r²SCAN gives NiCuAg₃ [Cm] a shortest bond length from Ni to its first coordination sphere of 2.671 Å and a longest Ni bond length in the first coordination shell of 2.831 Å.

r²SCAN gives sodium nickel dioxide (NaNiO₂) [P2₁/c] a shortest bond length from Ni to its first coordination sphere of 1.902 Å and a longest Ni bond length in the first coordination shell of 2.119 Å.